Computed values

Within r²SCAN on HSE06 geometries, the Zn-Si pair (Zn_Al–Si_Al) in wurtzite aluminium nitride in #186 (charge +1, spin 1/2, about C1 symmetry, nucleus: Al with 4 N at 1.86 to 1.92 Å, 1.9 Å from the atom with the most spin) (remark: the isotropic part lacks core polarization) is found to have an isotropic component of the aluminum-27 hyperfine interaction of -23.0 MHz and a ²⁷Al anisotropic hyperfine constant b (A∥ = a + 2b) of 0.90 MHz.
The Ge-Ca pair (Ge_Al–Ca_Al) in alpha-aluminum(III) oxide in #167 (charge +1, spin 1/2, about C1 symmetry, nucleus: Al with 6 O at 1.80 to 2.18 Å, 2.18 Å from the atom with the most spin) was studied in HSE06 (remark: the isotropic part lacks core polarization), where its isotropic component of the aluminum-27 hyperfine interaction equals -23.3 MHz and its ²⁷Al anisotropic hyperfine constant b (A∥ = a + 2b) equals 0.48 MHz.